Computed values

The (11-20) surface of Hg2STe (P3m1) (8.8 Å film) was studied in GGA-PBE (remark: doubtful: it includes the strain energy of another functional's geometry), where its surface energy equals 0.1 J/m2.

Within PET-OMat-S (machine-learned potential), the (010) surface of CoNiGe₂ (Pmn2₁, #31) (5.3 Å thick film) is found to have a surface energy of 1.9 J/m2.

Within PET-OMat-S (machine-learned potential), the (112̄0) surface of Hf₄C₃N (R3̄m, #166) (4.9 Å thick film) is found to have a surface energy of 3.4 J/m2.

The (101̄0) surface of CdI2-type rhodium ditelluride (10.2 Å thick film) was studied in GGA-PBEsol, where its surface energy equals 0.8 J/m2.

Within PW91, the (001) surface of GeSiO₄ (P2₁, #4) (7.0 Å thick film) (remark: doubtful: it includes the strain energy of another functional's geometry) is found to have a surface energy of 1.5 J/m2.

The (112̄0) surface of MgZn₃S₃Se (R3m, #160) (3.9 Å thick film) was studied in DFT-LDA (remark: doubtful: it includes the strain energy of another functional's geometry), where its surface energy equals 0.5 J/m2.

Within DFT-LDA, the (112̄0) surface of beta-disodium disulfide (6.8 Å thick film) (remark: doubtful: it includes the strain energy of another functional's geometry) is found to have a surface energy of 0.5 J/m2.

Within AM05, the (100) surface of HfTiN (Pmn2₁, #31) (6.2 Å thick film) (remark: doubtful: it includes the strain energy of another functional's geometry) is found to have a surface energy of 2.8 J/m2.

Within bond-order (force field), the (110) surface of ZnCdTe₂ (I4̄2d, #122) (8.9 Å thick film) is found to have a surface energy of 0.6 J/m2.

Within PET-OMat-S (machine-learned potential), the (112̄0) surface of ZrTaC₂ (R3̄m, #166) (9.6 Å thick film) is found to have a surface energy of 3.1 J/m2.

The (010) surface of YSc₅N₆ (Cmmm, #65) (20.4 Å thick film) was studied in r²SCAN, where its surface energy equals 1.5 J/m2.

Within PET-MAD-S 1.6 (machine-learned potential), the (001) surface of Li₄RhH₄ (I4/m, #87) (8.0 Å thick film) is found to have a surface energy of 0.6 J/m2.

Within r²SCAN, the (112̄0) surface of Mg₂CdZnO₄ (P3m1, #156) (5.0 Å thick film) is found to have a surface energy of 1.2 J/m2.

Within DFT-LDA, the (001) surface of B1 rubidium bromide (13.6 Å thick film) is found to have a surface energy of 0.2 J/m2.

The (111) surface of nickel disilicide (Fm3̄m, #225) (6.2 Å thick film) was studied in SevenNet-l3i5 (machine-learned potential), where its surface energy equals 1.1 J/m2.

Within MACE-MPA-0 (machine-learned potential), the (112̄0) surface of RuCoNi (P3m1, #156) (5.1 Å thick film) is found to have a surface energy of 2.4 J/m2.

Within DFT-LDA, the (001) surface of MnP-type NiSi (Pnma) (11.1 Å film) (remark: doubtful: it includes the strain energy of another functional's geometry) is found to have a surface energy of 2.2 J/m2.

Within GGA-PBEsol, the (112̄0) surface of CoNi (R3̄m, #166) (7.3 Å thick film) is found to have a surface energy of 2.8 J/m2.

Within r²SCAN, the (110) surface of LaBi₂ (Cmce, #64) (4.6 Å thick film) (remark: doubtful: it includes the strain energy of another functional's geometry) is found to have a surface energy of 0.4 J/m2.

The (110) surface of cubic SrF2 (Fm-3m) (10.2 Å film) was studied in GGA-PBE (remark: doubtful: it includes the strain energy of another functional's geometry), where its surface energy equals 0.5 J/m2. In experiments on SrF2 (fluorite, Fm-3m), the surface energy is 0.26 J/m² (controlled cleavage).

Within PET-MAD-S 1.6 (machine-learned potential), the (112̄0) surface of CuPt-ordered GaAlAs₂ (18.0 Å thick film) is found to have a surface energy of 0.8 J/m2.

Within PET-OMat-S (machine-learned potential), the (112̄0) surface of lithium gallium ditelluride (R3m, #160) (8.7 Å thick film) is found to have a surface energy of 0.2 J/m2.

The (0001) surface of Mn3Pt (P63/mmc) (8.0 Å film) was studied in GGA-PBEsol (remark: doubtful), where its surface energy equals 2.9 J/m2.

Within PET-OMat-S (machine-learned potential), the (11-20) surface of GaAlNAs (P3m1) (5.3 Å film) is found to have a surface energy of 0.3 J/m2.